Y<sub>2</sub>CuAgSe<sub>4</sub> (Pm) was studied in r²SCAN, where its shortest Ag–X distance (X in the first shell) equals 2.572 Å and its d<sub>max</sub> from Ag to its first coordination shell equals 2.667 Å.

Within r²SCAN, Ag<sub>3</sub>P<sub>11</sub> (Cm) is found to have a shortest Ag–X distance (X in the first shell) of 2.480 Å and a d<sub>max</sub> from Ag to its first coordination shell of 2.612 Å.

Au2Ag3 (Immm) (+5.4% shear strain between [010] and [100]) was studied in r²SCAN (remark: doubtful: two programs disagree under PBEsol), where its shortest Ag–X distance (X in the first shell) equals 2.854 Å.

Within r²SCAN, AgAu7CuSn2 (Cm) is found to have a shortest Ag–X distance (X in the first shell) of 2.807 Å and a d<sub>max</sub> from Ag to its first coordination shell of 3.403 Å.

AgCu<sub>2</sub>S<sub>2</sub>O<sub>10</sub> (C2/m) was studied in r²SCAN (remark: doubtful: a label or description may not fit the structure that was computed), where its shortest Ag–X distance (X in the first shell) equals 2.206 Å and its d<sub>max</sub> from Ag to its first coordination shell equals 2.206 Å.

Within r²SCAN, CaAg<sub>6</sub>Ge<sub>2</sub> (P4/mmm) ((001) plane strained biaxially by -1%) (remark: doubtful: the k-mesh, or the interpolation on it, may be too coarse) is found to have a shortest Ag–X distance (X in the first shell) of 2.615 Å.